bilayer of α-In2Se3 (fourfold side up) on α-In2Se3 (fourfold side down) midway between AbBcA BaCcB and AbBcA CbAaC stacking, stacking read from the bottom up, capitals denote anions, perpendicular displacement field D/ε0, positive from bottom to top, ions clamped by LDA (remark: not checked against measurements) => energy relative to AbBcA BaCcB stacking at 2 V/nm 25.56 meV per unit cell